Calculations on Au7 Ir1 (space group Fm-3m, cubic) with DFT-LDA yield an average DOS within approximately ±0.2 eV of the Fermi level of 0.555 states/eV per atom.

With r2SCAN+D3(BJ)-ATM, we obtain for C<sub>8</sub>H<sub>8</sub>OS<sub>2</sub> (space group P-1, triclinic) ((001)-plane biaxial strain: +1%) a CBM effective mass of 5.07 m0.